Within RPBE ΔSCF on r2SCAN+rVV10 geometries, a surface Ir atom (bonded to 9 Ir, and to Al of the adsorbate; level with the adsorbate-free surface's top heavy atom) beside intact adsorbed AlMe2Cl on clean (111) surface of iridium (areal coverage of 0.98 per square nanometer) (remark: its lab check passed, but had no case like this; partly dissociated, with a bond stretched by over 18%) is found to have an Ir 4f7/2 binding energy (referenced to the Fermi level, calibrated to one measured line) of 60.30 eV and a binding energy offset of the iridium 4f7/2 photoemission peak from the substrate's own peak of -0.51 eV.